With r2SCAN meta-GGA, we obtain for Ga₃Zn₈Sr₃ in C2/m, no. 12 a length of lattice vector a of 13.80 Å, a unit cell dimension b of 9.811 Å and a c of 4.398 Å.
Calculations on MgRuPb2O6 in C2/m with r2SCAN meta-GGA yield a length of lattice vector a of 9.620 Å, a unit cell dimension b of 5.566 Å and a c of 5.638 Å.
With r2SCAN meta-GGA, we obtain for Cu substituting for Cd in ilmenite CdSnO3 in R-3 (1 in 8) a length of lattice vector a of 5.472 Å, a c of 14.92 Å, a mean distance between the dopant and its 6 nearest neighbours of 2.231 Å and a lattice volume change on a per-atom basis of -1.638 %.
With DFT (PBEsol), we obtain for a (110) film of W5As4 (about 14 Å thick) a length of lattice vector a of 3.256 Å, a unit cell dimension b of 13.55 Å, a ⟨dNN⟩ of 2.528 Å and a thickness d from the bottommost to the topmost atom of 11.61 Å.
With DFT (PBEsol), we obtain for RbNa2P in Pmmn a length of lattice vector a of 4.938 Å, a unit cell dimension b of 6.590 Å, a c of 7.198 Å, a crystal density of 2.303 g/cm³, a ⟨dNN⟩ of 3.085 Å and an avg. distance from P to its 6 NNs of 2.943 Å.
With r2SCAN meta-GGA, we obtain for Fe substituting for Cu (site 2 of 2) in Y2Cu2Te in P-6m2 (1 in 12) a length of lattice vector a of 4.120 Å, a c of 7.900 Å, a mean distance between the dopant and its 3 nearest neighbours of 2.362 Å and a lattice volume change on a per-atom basis of 0.253 %.
Calculations on the point defect Nb_Mo in MoLa₂O₆ in P2₁/c, no. 14 (sublattice concentration 1/4) with r2SCAN meta-GGA yield a length of lattice vector a of 5.599 Å, a unit cell dimension b of 6.280 Å, a c of 9.142 Å, a mean distance between the dopant and its 6 nearest neighbours of 1.978 Å and a lattice volume change on a per-atom basis of 1.052 %.
Calculations on the point defect Y_Nb in lithium orthoniobate in I4̄3m, no. 217 (sublattice concentration 1/4) with r2SCAN meta-GGA yield a length of lattice vector a of 8.513 Å, a mean distance between the dopant and its 3 nearest neighbours of 2.176 Å and a lattice volume change on a per-atom basis of 4.234 %.
Calculations on the point defect Ag_Ir (site 1 of 3) in AlIr₅ in Cmmm, no. 65 (sublattice concentration 1/30) with r2SCAN meta-GGA yield a length of lattice vector a of 3.844 Å, a unit cell dimension b of 11.63 Å, a c of 3.814 Å, a mean distance between the dopant and its 12 nearest neighbours of 2.772 Å and a lattice volume change on a per-atom basis of 0.609 %.
With r2SCAN meta-GGA, we obtain for the point defect N_C (site 1 of 3) in MoTi₄C₅ in R3̄m, no. 166 (sublattice concentration 1/20) a length of lattice vector a of 3.053 Å, a c of 37.59 Å, a mean distance between the dopant and its 6 nearest neighbours of 2.157 Å and a lattice volume change on a per-atom basis of -0.354 %.
Calculations on W substituting for Mo (site 2 of 3) in TiNbMo6 in P4/mmm (1 in 24) with r2SCAN meta-GGA yield a length of lattice vector a of 4.477 Å, a c of 6.334 Å, a mean distance between the dopant and its 8 nearest neighbours of 2.742 Å and a lattice volume change on a per-atom basis of 0.051 %.
With r2SCAN meta-GGA, we obtain for AuNi₂Zr₂ in P4/mbm, no. 127 a length of lattice vector a of 6.999 Å and a c of 3.315 Å.